With DFT (r2SCAN), we obtain for Y4GeN3 (#194) an enthalpy of formation of -1.64 eV/atom.

With r2SCAN+rVV10, we obtain for the Sc-Hg-Sn compound ScHg2Sn (#139) a shear modulus G of 26 GPa and a Young's modulus (Y) of 70 GPa.

Calculations on AlAuTeO6 (#12) (spin-unpolarized) with DFT (r2SCAN) yield a crystal density of 6.61 g/cc and a crystal binding energy relative to isolated atoms of 4.23 eV/atom.

Calculations on the cobalt nickel germanide CoNi2Ge2 (#62) with DFT (r2SCAN) yield a magnetic moment per atom of 0.04 μ_B/atom.

Calculations on the (2 1 1) face of Rb3OI (#221) with DFT (r2SCAN) yield a surface energy σ of 0.25 J m⁻².

With DFT (r2SCAN), we obtain for Li3Y2InF12 (C2/c) a bulk modulus of 91 GPa.

Calculations on SrCoO5As (#15) with r2SCAN+U yield an average volume per atom of 12.7 A^3/atom.

With hybrid DFT (HSE06), we obtain for TcAlC2 (P63/mmc) a calculated smallest direct gap of 2.23 eV.

Calculations on the scandium iron beryllium silicide Sc3Fe3BeSi2 (#189) with DFT (r2SCAN) yield a maximum local magnetic moment of 2.67 μ_B, a net magnetization of 0.57 T, a magnitude of the spin polarisation P at the Fermi energy of 15 % and a lowest energy among non-FM spin configurations, referenced to FM of 5.6 meV per magnetic atom.

Calculations on Ti3CrCo4Si4 (Pm) with DFT (r2SCAN) yield a maximum local magnetic moment of 2.69 μ_B, a net magnetization of 0.00 T, a magnitude of the spin polarisation P at the Fermi energy of 95 % and a lowest energy among non-FM spin configurations, referenced to FM of 9 meV per magnetic atom.

Calculations on Ti8Ni2SrKN12 (#12) with DFT (r2SCAN) yield an average volume per atom of 11.1 A^3/atom.

Calculations on Mn2MoSi (Fm-3m) with DFT-PBEsol yield a calculated Eg of 0.00 eV.

With r2SCAN+U, we obtain for Mg7NiMn6O14 (R-3) a bulk modulus of 166 GPa.

Calculations on the scandium telluride Sc2Te (#194) with hybrid DFT (HSE06) yield a calculated Eg of 0.00 eV.

Calculations on the Mg-Ti-Au compound MgTi2Au (#47) with DFT (r2SCAN) yield an average volume per atom of 17.2 A^3/atom.

Calculations on Ni9Li24Ge2O25 (#162) with r2SCAN+U (remark: the magnetic order is undecided) yield a maximum local magnetic moment of 1.68 μ_B, a net magnetization of 0.12 T and a lowest energy among non-FM spin configurations, referenced to FM of -63 meV per magnetic atom.

Calculations on GeVF5 (C2/c) with r2SCAN+U yield an E(lowest non-altermagnetic order) − E(lowest altermagnetic order) of -6.8 meV per magnetic atom.

With DFT (r2SCAN), we obtain for the (0001) face of Tc3Li6N6HF2 (#194) an ionization energy of 6.27 eV.

With r2SCAN+U, we obtain for LiMn2O3 (P-1) a shear modulus G of 78 GPa and a Young's modulus (Y) of 197 GPa.

Calculations on the erbium chromium cobalt silicide ErCrCoSi2 (#129) with DFT (r2SCAN) (remark: 4f moments left out) yield a magnetic moment per atom of 0.00 μ_B/atom.

Calculations on the (1 0 0) face of tetragonal tungsten bronze Nb5Sr3O15 with DFT (r2SCAN) yield a surface energy σ of 0.97 J m⁻².

Calculations on Ca3C3Se (P-6m2) with DFT (r2SCAN) yield a crystal density of 2.94 g/cc, a signed distance to the hull of all other phases (positive above) of 95 meV per atom and a crystal binding energy relative to isolated atoms of 5.29 eV/atom.

With DFT (r2SCAN), we obtain for VRu4Si3 (Im-3m) an average volume per atom of 12.5 A^3/atom.

Calculations on the mercury iron vanadium oxide HgFeVO4 (#216) with r2SCAN+U yield an average volume per atom of 20.0 A^3/atom.

With r2SCAN+rVV10, we obtain for the ruthenium vanadium oxide RuVO5 (#57) a maximum local magnetic moment of 0.99 μ_B, a net magnetization of 0.00 T and a lowest energy among non-FM spin configurations, referenced to FM of -138 meV per magnetic atom.

With DFT (r2SCAN), we obtain for the thorium titanium tungsten nitride Th2TiWN6 (#146) a shear modulus G of 76 GPa and a Young's modulus (Y) of 201 GPa.

With DFT (r2SCAN), we obtain for the (1 1 2) face of La-Rh-Ga compound LaRh2Ga2 (#129) a surface energy σ of 1.27 J m⁻².

Calculations on CoSbO4 (#13) with r2SCAN+U yield a shear modulus G of 124 GPa and a Young's modulus (Y) of 316 GPa.

With DFT (r2SCAN), we obtain for the Mg-Mn-Ni-Rh compound MgMn3Ni3Rh (#166) an average volume per atom of 13.0 A^3/atom.

With r2SCAN+U, we obtain for NiCrO4 (Cmcm) a magnetic moment per atom of 0.00 μ_B/atom.

Calculations on LaSbTe3 (#11) with r2SCAN+rVV10 yield an enthalpy of formation of -0.93 eV/atom.

With DFT-PBEsol, we obtain for the nickel palladium indium telluride NiPd6InTe (#139) a calculated Eg of 0.00 eV.